DFT results

HSE06 on r2SCAN geometries predicts that an O atom (bonded to 1 In, 1 Ga and 1 Zn; 3.44 Å from the defect) at an O vacancy (charge +2; the missing O was bonded to 3 In and 1 Zn; nearest metals In at 1.8 Å, Zn at 2.2 Å, In at 2.4 Å, In at 2.6 Å and Zn at 3.3 Å) in a-InGaZnO4 model prepared by cooling at 270 K/ps (remark: such values missed their lab check; a learned potential made the glass; includes a lasting rearrangement of the glass) has a quadrupole coupling C_Q of ¹⁷O of 5.35 MHz.